Computed values

diarsenic triselenide [No. 12], Ta in an interstitial position / HSE06 (remark: a lower state may be missing; the guest may have taken a host atom's site; a charge may not be stable; a further charge may be stable; this method missed its lab check) / highest thermodynamically stable charge state 5 e
amorphous In-Ga-Zn-O (In:Ga:Zn = 1:4:1), O atom (bonded to 1 In, 1 Ga and 1 Zn at 1.79 to 2.26 Å), defect-free, quenched sample 5 / HSE06 on r2SCAN geometries (remark: such values missed their lab check; a learned potential made the glass) / C_Q(¹⁷O) 5.67 MHz